Q: What does r2SCAN+rVV10//rev-vdW-DF2 give for the splitting of CH₂NCHCH* into CHCHN* and CH₂* on the Ni₂Al₃(101̄1) surface with aluminum as the outermost layer (remark: the same calculation in rev-vdW-DF2 missed its lab check)?
A: The activation barrier from the adsorbed reactant is 1.12 eV.

Q: What does RPBE//rev-vdW-DF2 give for the reaction Rh(cod)(Cp)* → Rh(cyclo[CH2CH2CHCHCH2CHCHCH])(Cp)* + H* on Rh(111) precovered with 7.6 CO per nm² (1.57 nm² cell, cod: 1,5-cyclooctadiene) (remark: the barrier may be too high, as the path starts above the reactants' lowest state; the reactant is unbound in this method, so this means little)?
A: The activation barrier from the adsorbed reactant is 0.69 eV.

Task: estimate the r2SCAN+rVV10//rev-vdW-DF2 result for the reaction Ir(C2H4)2(acac)* → Ir(CH3C(O)CHC(CH2)O)(C2H4)2* + H* on Ir(100) (acac: acetylacetonate) (remark: the same calculation in rev-vdW-DF2 missed its lab check; it probably has a faster way to split).
Answer: activation barrier from the adsorbed reactant 0.49 eV and energy of the transition state relative to the gas-phase reactant -3.80 eV

Task: estimate the rev-vdW-DF2 result for SiH₂Cl₂(ads) → SiHCl₂(ads) + H(ads) on Si-terminated PtSi(011), axes b < a < c, at an Si precoverage of 15.8 nm⁻² (simulation cell of 1.58 nm² in the surface plane) (remark: this method missed its lab check on clean surfaces' barriers; the search may have missed a lower arrangement of the layer).
Answer: activation barrier from the adsorbed reactant 0.65 eV and energy of the transition state relative to the gas-phase reactant 0.22 eV

Task: estimate the rev-vdW-DF2 result for Si₃H₈* → SiH₃SiHSiH₃* + H* on Si-terminated C54-TiSi₂(111) with preadsorbed N(CH₃)₂ at 3.7 nm⁻² (simulation cell of 1.36 nm² in the surface plane) (remark: this method missed its lab check on clean surfaces' barriers; an adsorbed state may be short-lived; it may split as it lands; the layer rearranges into a higher form than its reference, and a lower one may exist).
Answer: activation barrier from the adsorbed reactant 0.58 eV

Q: What does r2SCAN+rVV10//rev-vdW-DF2 give for the reaction SiH3CH3* → CH3* + SiH3* on Si-terminated tetragonal MoSi2(112) precovered with 8.1 Cl per nm² (1.24 nm² cell) (remark: the same calculation in rev-vdW-DF2 missed its lab check on clean surfaces' barriers; the surface itself rearranges; the layer has a lower arrangement that the search missed; the layer rearranges into a higher form than its reference, and a lower one may exist; may include a further rebuilding of the surface)?
A: The activation barrier from the adsorbed reactant is 2.67 eV.

Task: estimate the RPBE//rev-vdW-DF2 result for the reaction Ru(tmm)(CO)3* → Ru(CH2C(CH)CH2)(CO)3* + H* on Ru(10-15) precovered with 8.9 NH per nm² (1.69 nm² cell, tmm: trimethylenemethane) (remark: the reactant is unbound in this method, so this means little).
Answer: activation barrier from the adsorbed reactant 1.15 eV

Q: What does rev-vdW-DF2 give for the splitting of SiF₂N(CH₃)₂* into N(CH₃)₂* and SiF₂* on the Mo₅Si₃(110) surface with silicon as the outermost layer (remark: this method missed its lab check)?
A: The activation barrier from the adsorbed reactant is 0.76 eV.

Q: What does RPBE//rev-vdW-DF2 give for the reaction AlH3(N(CH3)3)* → AlH2(N(CH3)3)* + H* on Al-terminated Al3Ti(110) precovered with 3.6 CH3CH(CH3)O per nm² (1.4 nm² cell) (remark: the layer rearranges into a higher form than its reference, and a lower one may exist; the reactant is unbound in this method, so this means little; the top lies below the separated reactants or products)?
A: The activation barrier from the adsorbed reactant is -0.21 eV.

Q: What does RPBE//rev-vdW-DF2 give for NH₃* → NH₂* + H* on Al/Ru-terminated RuAl(110)?
A: The activation barrier from the adsorbed reactant is 1.31 eV and the energy of the transition state relative to the gas-phase reactant is 0.69 eV.

Q: What does RPBE//rev-vdW-DF2 give for the elementary step Co(CH₂CHCH₂)(CO)₃* → Co(CH₂CHCH)(CO)₃* + H* on CoSi₂(111) (Si termination) with CH₃ pre-adsorbed at 5.4 per nm² (simulation cell of 1.49 nm² in the surface plane) (remark: the surface itself rearranges; the reactant is unbound in this method, so this means little)?
A: The activation barrier from the adsorbed reactant is 1.54 eV.

Task: estimate the r2SCAN+rVV10//rev-vdW-DF2 result for the reaction Co(CH2CHCH2)(CO)3* → Co(CH2CHCH)(CO)3* + H* on Co/Si-terminated CoSi(100) precovered with 15.4 H per nm² (1.56 nm² cell) (remark: the same calculation in rev-vdW-DF2 missed its lab check on clean surfaces' barriers; an adsorbed state may be short-lived; the slab's lower magnetic state isn't used).
Answer: activation barrier from the adsorbed reactant 0.69 eV